DFT results

formula & space group & case & method & remark & result \\
\hline
amorphous SiO2 with 4.1×10¹⁴ OH/cm² & - & reaction O-[C3H9Si]* + MoO2Cl2 → O-MoOCl2(O[C3H9Si])* at a full inhibitor layer of (diethylamino)trimethylsilane (bound by SiMe3(NEt2) + H* → SiC3H9* + C4H11N; 2.8 per nm²), 10 Pa gas pressure, 1.45 nm² cell & transition-state theory on optB88-vdW//r²SCAN+rVV10 & not checked against measurements; one patch of a glass that a learned potential made; the slab has a lower form; with estimated vibrations & base-10 logarithm of the unimolecular rate constant from the adsorbed state in s⁻¹ at 400 °C 0.4 \\
amorphous In-Ga-Zn-O (In:Ga:Zn = 1:1:2) & - & O atom (neighbours Zn at 1.95 Å (which has 4 O), Zn at 1.98 Å (4 O), Zn at 1.98 Å (4 O), In at 2.24 Å (4 O); 3.75 Å from the defect) at an O vacancy (charge +1; the missing O was bonded to 2 In and 1 Ga; nearest metals In at 2.1 Å, Ga at 2.5 Å, In at 2.6 Å, Zn at 3.1 Å and In at 4.0 Å) & r2SCAN & not checked against measurements; a learned potential made the glass; this form is never the stable one in HSE06 & ¹⁷O isotropic hfcc -64.6 MHz; smallest-magnitude principal value of the ¹⁷O hyperfine tensor -51.3 MHz; ¹⁷O hyperfine tensor eigenvalue of second-largest magnitude -51.4 MHz; largest-magnitude principal component of the oxygen-17 hyperfine interaction -91.2 MHz \\
zinc-blende AlAs & F-43m & La on Al's site, neutral & HSE06 & its small supercell probably lowers the symmetry; from a small supercell, whose images affect the defect strongly & nearest-neighbor La–As distance (4 As atoms) 2.83 Å; radial force constant k_r between La and each of its 4 nearest As neighbours 6.9 eV/Å² \\
InGaZnO4 in the amorphous phase & - & hydroxyl's O at interstitial H (charge +1) & LAK ΔSCF on r²SCAN geometries & a learned potential made the glass; some sites aren't minima in HSE06; some sites include a lasting rearrangement of the glass & 1σ spread of the O 1s core-level binding-energy shift over 61 sites 0.41 eV \\
gas-phase reaction Mo(NtBu)2(Me-amd)2 + NH3 → Mo(NtBu)2(NH2)(Me-amd) + HMe-amd & - & Me-amd: N,N'-dimethylacetamidinato & transition-state theory on PBE0-D3(BJ)//ωB97M-V & not checked against measurements; the saddle lies below the separated products; the barrier from the reactants' complex may be much higher & log10 k_eff (s⁻¹) per molecule at 100 Pa co-reactant pressure and 200 °C -1.2; log10 k_eff (s⁻¹) per molecule at 100 Pa co-reactant pressure and 300 °C -0.8; log10 k_eff (s⁻¹) per molecule at 100 Pa co-reactant pressure and 400 °C -0.5 \\
Mg and Si co-doped wurtzite AlN (16.7% and 16.7% of cation sites, respectively) & - & (0001) epitaxial film, +2% biaxial strain, alloy modeled by one Al32Mg8Si8N48 SQS & r²SCAN+rVV10 & the same calculation in HSE06 missed its lab check & calculated band gap (counting any defect levels) 3.3 eV \\
electron-attachment-induced CF3 loss from gas-phase GeH3(CF3) giving GeH3⁻ & - & - & B2GP-PLYP-D3(BJ)//ωB97X-D3(BJ) & not checked against measurements & thermodynamic threshold (T = 0 K) 1.71 eV \\
silicon (100) surface in the 2×1 reconstruction with one hydrogen atom at each end of every dimer & - & etch step (*Si)2(*SiH)Si(OH) + H2O(g) + NH3(g) → (*Si)(*SiH)Si(OH)2 + *SiH + NH3(g) (H2O breaking the Si-Si back bond, with NH3 as the proton's relay), simulation cell of 1.18 nm² & rev-vdW-DF2//r²SCAN+rVV10 & r2SCAN+rVV10 missed its lab check on barriers; a higher saddle may lie on the way; the saddle covers only a later part of the step; the saddle covers only part of the step & reverse barrier from the adsorbed products 1.24 eV \\
wurtzite ZnO with 8.33% Ca on the cation sublattice & - & (0001) epitaxial film, +2% biaxial strain, alloy modeled by one Zn44Ca4O48 SQS & LDA & not checked against measurements & c-axis longitudinal speed of sound under open-circuit conditions 5.97 km s⁻¹ \\
aminated monoclinic HfO2(001) slab with 3.8 NH2 and 3.8 OH per nm², both in bridge sites & - & surface N atom (bonded to H and 2 Hf, and to Hf of the adsorbate; 0.1 Å below the adsorbate-free surface's top heavy atom) beside the adsorbed product of the step N-H* + Hf(NMe2)4 → N-Hf(NMe2)3* + HNMe2, adsorbed at an areal density of 0.95/nm² & PBEsol ΔSCF on r²SCAN+rVV10 geometries & its lab check passed, but had no case like this; the surface is metastable, as it has a lower form; the product may have lower forms & N 1s binding energy (referenced to the vacuum level of the adsorbate-free surface, calibrated to one measured line) 400.86 eV \\
the reaction Rh(CH2CHCH2)3* → Rh(CH2CHCH2)2* + CH2CHCH2* on Rh(111) precovered with 12.7 H per nm² & - & 1.57 nm² cell & r²SCAN+rVV10//rev-vdW-DF2 & the same calculation in rev-vdW-DF2 missed its lab check on clean surfaces' barriers; the clean surface was searched harder than the layer; DFT didn't follow the whole path; the slab's lower magnetic state isn't used; the clean surface's value is doubtful & E_TS(covered) − E_TS(clean), both relative to the gas phase -0.04 eV \\
oxygen vacancy in amorphous indium–zinc oxide (In:Zn atomic ratio 1:3) & - & 3-site average, 2 In + 1 Zn around O & HSE06 & a learned potential made the glass; not checked against measurements; the RPA puts such levels lower in energy; leaves out sites that trap nothing; some of its traps are shallow in r2SCAN, and may ionise in a larger cell & transition level ε(2+/0) measured down from the CBM -0.17 eV; energy separation E_C − E_T for the +2/0 transition, each charge state having made any downhill hop -0.18 eV; (+2/0) level depth below E_C, both charge states fixed at one site -0.09 eV \\